With DFT-LDA, we obtain for a neutral vacant niobium site in tetragonal NbRu2Fe (P4/mmm, #123) (32-atom cell, from the pure elements) a formation energy of 3.07 eV.

Calculations on the (010) surface of MgPb3S3Se (Cm) (4.1 Å film) with hybrid DFT (HSE06) yield an electron affinity of 2.62 eV.

Calculations on sulfur at the arsenic position (site 2 of 3) in triclinic In6As5Sb (P-1, #2) (1 in 10) with hybrid DFT (HSE06) yield a density of states within about 0.4 eV of the Fermi level of 0.354 states/eV per atom.

With hybrid DFT (HSE06), we obtain for triclinic LiAg3Cd2Ge2Se6Te2 (P1, #1) a formation energy of -0.48 eV/atom.

With hybrid DFT (HSE06), we obtain for tetragonal Sc4AgZn (P4/mmm, #123) a density of states within about 0.2 eV of the Fermi level of 0.959 states/eV per atom.

Calculations on the (110) face of tetragonal Ba8Ca (I4/mmm, #139) (9.0 Å film) with hybrid DFT (HSE06) yield a work function of 2.29 eV.

Calculations on tetragonal ScTiCu4GaAl (P4/mmm, #123) with r2SCAN+SOC yield a density of states within about 0.4 eV of the Fermi level of 0.294 states/eV per atom.

With HSE03, we obtain for the (101) face of tetragonal Zr4CoPt (P4/mcc, #124) (4.1 Å film) a work function of 3.47 eV.

Calculations on rhombohedral Rb3K2CuAs2 (R-3m, #166) with DFT (r2SCAN) yield an elastic constant C44 of 4.73 GPa, a Poisson's ratio (Hill average) of 0.295, a longitudinal speed of sound in a polycrystal of 2.992 km/s, a transverse speed of sound in a polycrystal of 1.612 km/s and an elastic Debye temperature of 167.5 K.

Calculations on rhombohedral In7P2As4Sb (R3m, #160) with DFT-LDA yield a calculated gap between filled and empty levels of 0.000 eV.

With PET-MAD-S 1.6 (machine-learned potential), we obtain for the (10-10) surface of YPd2Si (P63/mmc) (14.7 Å film) a surface energy of 1.86 J/m2.

With DFT (PBEsol), we obtain for a neutral tin-on-zinc antisite (site 2 of 3) in rhombohedral CdZn3SnO6 (R3m, #160) (33-atom cell, from the pure elements) a formation energy of -0.54 eV.